First-principles data

According to r2SCAN+rVV10, Ag₈Cd₄Ge₃IrTe₁₂Se₄ [Cm, no. 8] has an energy of formation of -0.15 eV per atom. At the r2SCAN+rVV10 level, Tb₂TeS₂ [Immm, no. 71] shows a bulk modulus of 53 GPa. According to r2SCAN+rVV10, TmAgSn [P6₃mc, no. 186] has a volume of 22.6 Å³ per atom. At the r2SCAN+rVV10 level, CdSbP [Pna2₁, no. 33] (remark: no self-trapped carrier was found) shows a hole self-trapping energy of 0.00 eV. At the HSE06 level, SnGe₂O₆ [P4₂/mnm, no. 136] shows a calculated least direct gap of 3.21 eV and a calculated band gap with spin-orbit coupling of 3.22 eV. According to r2SCAN, RbSc₃Te₄ [P6₃/mmc, no. 194] has an energy of formation of -1.37 eV per atom. At the r2SCAN+rVV10 level, the (210) surface of RhAl31Bi16Sb16 [C2] shows a surface energy of 0.66 J/m². At the r2SCAN+U+rVV10, without spin-orbit coupling, at 300 K level, GdMnO3 [Pnma] shows a density-of-states mass of the electrons of 2.12 mₑ and a density-of-states mass of the holes of 2.78 mₑ. At the the study of doping limits (r2SCAN+rVV10, against HSE06's band edges) level, Ge₂TeS [R3m, no. 160] shows a n-type doping limit below the conduction-band bottom of 0.69 eV. According to r2SCAN, La₄As₃ [I-43d, no. 220] (face: (3 1 0)) has a mean surface energy of the equilibrium shape of 0.93 J/m², a flatness of the equilibrium shape of 1, an elongation of the equilibrium shape of 1, a sphericity of the equilibrium shape of 0.98 and a formation energy of a 5 nm particle of -1.336 eV per atom. According to r2SCAN, LaMg₄Cu₂ [P4₂/mnm, no. 136] has an energy of the cheapest swap of two unlike atoms of 0.62 eV. According to r2SCAN, Bi₂O₂S [Pnnm, no. 58] has a density of 8.87 g/cm³, an energy above competing phases of -29 meV/atom and a cohesive energy of 3.68 eV/atom. According to r2SCAN, Ag2CuPSe4 [P1] (no spin) has a volume of 22.8 Å³ per atom. At the r2SCAN level, Y₂Ni₁₆Zn [R3m, no. 160] shows a mean energy of a set of vacancies of 1.27 eV. At the r2SCAN+rVV10 level, PdAuIn₂ [Fm-3m, no. 225] shows a volume of 18.3 Å³ per atom. According to r2SCAN, TmRuP [Pnma, no. 62] has a density of 10.17 g/cm³, an energy above competing phases of 67 meV/atom and a states at Fermi level of 0.36 per eV per atom. According to r2SCAN, orthorhombic MnNiSi has a volume of 12.0 Å³ per atom. According to RPBE, A15 Nb₃Al [Pm-3n, no. 223] (remark: −0.71 eV on another face) has an adsorption energy of H by RPBE of -0.952 eV. According to r2SCANh, Mg₃₁NbC₄₈ [Cm, no. 8] (remark: the magnetic order is undecided) has a largest atomic moment of 0.38 μB and a magnetisation of 0.01 T. At the PBEsol level, Zr5C4 [I4/m] shows an energy of formation of -0.86 eV per atom. At the r2SCAN level, Pt₂MnSi [Cmcm, no. 63] shows an energy of formation of -0.73 eV per atom. According to r2SCAN, TaPt2Be [P4/mmm] has an energy of formation of -0.76 eV per atom. According to r2SCAN, the (110) Mg₃NF₃ surface [Pm-3m, no. 221] has a surface energy of 1.40 J/m². According to r2SCANh, Be₂Sn₂As₃P [C2, no. 5] has a calculated band gap of 1.46 eV.